When an isolated Ga⁰–Cd⁰ atom pair (lowest-lying state found, measured from the free-atom dissociation limit) is calculated with scalar-relativistic CCSD(T) (remark: not checked against measurements), the interaction potential at an internuclear distance of 2.4 Å is 0.119 eV and the interaction potential at an internuclear distance of 2.6 Å is -0.108 eV.